Simulation summary

Within PBE0-D3(BJ)//ωB97X-D3(BJ), the gas-phase dissociative ionization e⁻ + BHI → BI + H⁺ + 2 e⁻ (remark: not checked against measurements) is found to have an E_th (thermochemical, 0 K) of 16.70 eV.